Simulation summary

crystal	symmetry	case	method	remark	result
Hf2TiNb3N6	P3m1	oxygen atom occupying a nitrogen lattice site (site 6 of 6), doped with 4.17% oxygen	GGA-PBE	-	density of states within about 0.4 eV of the Fermi energy 0.330 states/eV per atom
MgNiO2	R-3m	-	GGA-PBEsol	-	unit-cell edge length a 2.982 angstrom; c 14.19 angstrom; density ρ 5.241 g/cm^3; mean NN distance 2.089 angstrom; smallest interatomic separation 2.089 angstrom
BaTi2Sb2S	P4/mmm	neutral Ba vacancy, 24-atom cell	GGA-PBEsol	-	density of states within about 0.4 eV of the Fermi energy 0.923 states/eV per atom; total spin magnetic moment of the cell 0.070 Bohr magnetons; maximum local spin moment 0.006 Bohr magnetons
Bi3SbTe6	Pm	sheet, 2 layers	PBE+D3(BJ)	-	cleavage energy 0.45 J/m2
ordered LiAl0.25Ga0.75C	P-43m	-	r2SCAN+D3(BJ)	-	conduction-band effective mass 0.34 m₀
RuNiAl3	I4mm	(110) surface, 6.5 Å film	GGA-PBEsol	-	mean NN distance 2.474 angstrom; separation of the film's two opposite outermost atomic planes 4.606 angstrom; smallest interatomic separation 2.357 angstrom
SnPtS2Se2	Pm	2D sheet, 3 monolayers	PBE+D3(BJ)	doubtful	E_vac − E_VBM 5.94 eV
CoFe (010) surface	Cmmm	4.0 Å slab	GGA-PBE	-	surface energy γ 2.19 J/m2
AuGe2	-	slab model of the (311) surface, ~8 Å thick, outermost Ge replaced by In	GGA-PBEsol	-	mean NN distance 2.601 angstrom; vertical height h between the lowest and highest atoms 6.777 angstrom; nearest-neighbor distance between a substituted site and the rest of the film 2.846 angstrom
AlB2 (aluminium diboride)	P6/mmm	(11-20) surface, 7.5 Å slab	GGA-PBEsol	-	density of states within about 0.2 eV of the Fermi energy 0.176 states/eV per atom
NaMnSb	P4/nmm	(100) surface, 6.5 Å film	GGA-PBEsol	not the ground state	density of states within about 0.2 eV of the Fermi energy 0.442 states/eV per atom; DOS spin polarization near EF 41.03 %; maximum local spin moment 3.093 Bohr magnetons
ScAsSe2Te	R3m	sheet, 1 layer	optB88-vdW	doubtful	E_vac − E_VBM 6.59 eV
rhombohedral potassium niobium oxide	R3m	cadmium atom occupying a potassium lattice site, 1 in every 7 substituted	GGA-PBEsol	-	unit-cell edge length a 5.630 angstrom; c 6.915 angstrom; mean dopant–neighbour distance over the 12 closest atoms 2.793 angstrom; volume change per atom -1.376 %
IrNi2Au (110) surface	Pmmm	8.7 Å slab	GGA-PBE	-	density of states within about 0.2 eV of the Fermi energy 1.446 states/eV per atom; DOS spin polarization near EF -28.49 %; maximum local spin moment 0.618 Bohr magnetons
Si3N4 (trisilicon tetranitride)	-	slab model of the (0001) surface, ~7 Å thick, outermost N replaced by Sb	r2SCAN+rVV10	-	E_vac − E_CBM 3.74 eV
beta-TaNO (001) surface	P21/c	5.2 Å slab	r²SCAN	-	mean NN distance 1.917 angstrom; separation of the film's two opposite outermost atomic planes 4.523 angstrom; smallest interatomic separation 1.897 angstrom